{"formula": "reaction MoCpN* → Mo(Cp)* + N* on Mo(111)", "xc": "r²SCAN+rVV10//rev-vdW-DF2", "remark": "the same calculation in rev-vdW-DF2 missed its lab check", "activation barrier from the adsorbed reactant [eV]": 0.87}
{"formula": "gaseous CuCl(NCMe)", "case": "name: (acetonitrile)chlorocopper", "xc": "ωB97M-V//ωB97X-D3(BJ)", "change in the cation's energy on relaxing from the neutral's geometry [eV]": -0.05}
{"formula": "rock salt GaN with Mg on 2.08% of the cation sites and O on 2.08% of the anion sites", "case": "stress-free, one quasi-random Ga47MgN47O cell", "xc": "r²SCAN+rVV10", "remark": "this method missed its lab check", "energy relative to the wurtzite phase [meV per formula unit]": 851.6}
{"formula": "gaseous InEt2Cl⁺", "case": "doublet, cation of: chlorodiethylindium", "xc": "ωB97X-D3(BJ)", "highest Hirshfeld spin population on one ethyl ligand": 0.73, "Hirshfeld spin population on the Cl atom": 0.03}
{"formula": "gas-phase dissociative attachment (e + ReO3(OH) → OH + ReO3⁻)", "xc": "ωB97M-V//ωB97X-D3(BJ)", "remark": "not checked against measurements", "thermochemical threshold energy at 0 K [eV]": 0.89}
{"formula": "bare (001) surface of C54-TiSi2", "case": "O atom (bonded to 2 Si and Ti of the surface) of reacted O3 (split into 3 × O (on Si and Ti)), adsorbate coverage of 0.64 per nm²", "xc": "PBEsol ΔSCF on r²SCAN+rVV10 geometries", "remark": "its lab check passed, but had no case like this; the thin slab distorts; the surface is metastable, as it has a lower form; other products may be lower", "core-level O 1s binding energy (from the Fermi level, calibrated to one measured line) [eV]": 531.75}
{"formula": "HF2⁻-mediated Si–N bond scission in aqueous solution at a SiH-NH vertex of the Si4(NH)6 cage (silicon nitride cluster model, H on the other vertices)", "case": "microsolvated by 3 extra waters, 1 mol/L etchant, associative route", "xc": "r²SCAN-D4/SMD//B3LYP-D4", "remark": "this method missed its lab check; in ωB97M-V/SMD it lies below a neighboring minimum, so is no barrier from that side", "Gibbs energy of the second transition state relative to the separated reactants (Si-N breaks, 25 °C) [kJ/mol]": -40.2}
{"formula": "unsupported w-ZnO(10-10) film (P6_3mc, 2 cation layers)", "case": "no adsorbates", "xc": "r²SCAN+rVV10", "remark": "not checked against measurements; the film left that phase as it relaxed, and what it became depends on the search", "mean cation Bader charge in cation layer 1 (counted from the surface, mean of both faces) [e]": 1.24}